| Compound | Symmetry | Case | Method | Remark | Result |
|---|---|---|---|---|---|
| α-quartz SiO2 | P3221 | B on Si's site next to interstitial Li, charge 0, C1 but nearly C2 symmetry, local vibrational mode: the 3rd highest of 4, in a phonon gap | HSE06 at r2SCAN's lattice | its lab check passed, but had no case like this | wave number within the harmonic approximation 953 cm-1 |
| hydroxylated monoclinic HfO2(-111) slab carrying 2.3 bridging and 2.3 terminal OH groups per square nanometer | - | band of the antisymmetric C-H stretch of CH3 bonded to Si (6 modes per cell) at the reacting site after the step O-H* + SiMe3(NMe2) → O-SiMe3* + HNMe2, 1.3 nm² cell | rev-vdW-DF2 | such values missed their lab check in r2SCAN+rVV10; the product may have lower forms | intensity-weighted band centre (harmonic) 3007 cm-1 |
| clean Si(001)-2×1 | - | band of the antisymmetric stretch of H bonded to two Si (one mode per cell) at the reacting site after the step Si2H6(g) → Si2H5* + H* (at the two atoms of one dimer (bare Si and bare Si)), 2.4 nm² cell | rev-vdW-DF2 | the product may have lower forms | wave number (harmonic) 1731 cm-1 |
| β-Si3N4(0001) surface terminated with 6.0 NH2 and 6.0 NH per nm² | - | band of the Si-N stretch of NH2 bonded to Si (mixed with the motion of the slab's own bonds; one mode per cell) at the reacting site before the step N-MoF5* + N2H4 → N-MoF4(NHNH2)* + HF (earlier: MoF6 binds at N-H and loses F as HF; one surface proton had also moved), 1.5 nm² cell | rev-vdW-DF2 | such values missed their lab check in r2SCAN+rVV10; less sure, as it couples to atoms that were held | wave number (harmonic) 845 cm-1 |